Task: estimate the PBEsol result for the Ag-Cu compound AgCu [No. 156] (-1.5% (11-20) biaxial strain) (remark: doubtful).
Answer: strain energy 3.226 meV per atom

Q: What does r²SCAN+rVV10 give for GaIn4P2As3 [No. 44] (+3% (100) biaxial strain)?
A: The cell volume per atom is 27.0 Å3/atom.

Task: estimate the PBE+SOC result for Ge5C3 [P3m1] (remark: doubtful: it includes the strain energy of another functional's geometry).
Answer: ΔE_f 0.63 eV per atom

Q: What does RPBE give for indium gallium arsenide (InGa2As3) [No. 119] ((001)-plane biaxial strain: +1.6%, cell clamped out of plane) (remark: without LO-TO splitting)?
A: The highest optical phonon frequency at Γ is 228 cm-1.

Task: estimate the PET-MAD-S 1.6 (machine-learned potential) result for BaPtIn [P-6m2] (remark: without LO-TO splitting).
Answer: highest optical phonon frequency at Γ 158 cm-1

Task: estimate the LDA result for ReVS2Se2 [No. 156] (with the lattice vectors of MoReS2Se2).
Answer: total magnetic moment per atom 0.00 μB per atom

Task: estimate the SevenNet-0 (machine-learned potential) result for Ba3Ti2SnO9 [Cmmm] (+1.5% biaxial strain in the (010) plane).
Answer: strain energy 5.846 meV per atom and ⟨σ_∥⟩ (tension positive) 4.453 GPa

Task: estimate the PBEsol result for a nanosheet of ordered In0.5Ga0.5Se (remark: doubtful).
Answer: IP 5.88 eV